Computed values

Q: What does HSE06 on r2SCAN+rVV10 geometries give for a CuInP2S6-type monolayer of CuGaP2S6 in its polar form (dipole pointing up, out-of-plane field D/ε0, positive pointing up, clamped ions) (remark: not checked against measurements)?
A: The calculated band gap at -2 V/nm is 2.632 eV, the calculated band gap at 0 V/nm is 2.655 eV and the calculated band gap at 2 V/nm is 2.663 eV.